zinc-blende ZnTe by DFT-PBEsol -> computed widest gap near the Fermi level 1.238 eV, computed gap between filled and empty levels 1.238 eV; vs expt.: band gap = 2.28 eV (298 K)
zinc-blende ZnSe in F-43m, neutral selenium-site vacancy (V_Se), supercell size: 32 atoms by DFT-PBE -> computed widest gap near the Fermi level 1.537 eV, computed gap between filled and empty levels 1.537 eV; vs expt.: undoped ZnSe (F-43m): band gap = 2.58 eV (298 K)
BiSbSeTe2 in P1, neutral antisite antimony on the bismuth sublattice (Sb_Bi) (next to 2 Se and 4 Te), supercell size: 30 atoms by hybrid DFT (HSE06) -> computed widest gap near the Fermi level 0.602 eV, computed gap between filled and empty levels 0.602 eV
MgZn2Te3 in P-4m2, neutral tellurium-site vacancy (V_Te) (site 1 of 4), supercell size: 24 atoms by hybrid DFT (HSE06) -> computed widest gap near the Fermi level 2.044 eV, computed gap between filled and empty levels 2.044 eV
trigonal ordered Cd₀.₅Zn₀.₅Te in No. 156, B replacing Zn, +1.5% biaxial strain in the (0001) plane, 1/9 doping by revTPSS -> computed widest gap near the Fermi level 0.650 eV, computed gap between filled and empty levels 0.000 eV
ScGa3O6 in Cm, neutral oxygen-site vacancy (V_O) (next to 3 Ga), supercell size: 30 atoms by DFT (LDA) -> computed widest gap near the Fermi level 2.672 eV, computed gap between filled and empty levels 2.672 eV
InGaAsP in Pmm2, neutral Ga vacancy (site 2 of 3), 24-atom cell by DFT (r2SCAN) -> computed widest gap near the Fermi level 0.713 eV, computed gap between filled and empty levels 0.000 eV
CdS in I-4m2, Mn substituting for Cd, under +2% of biaxial strain in the (001) plane, 12.5% Mn by DFT-PBE -> computed widest gap near the Fermi level 0.546 eV, computed gap between filled and empty levels 0.546 eV; vs expt.: undoped CdS (P63mc): band gap = 2.42 eV (bulk)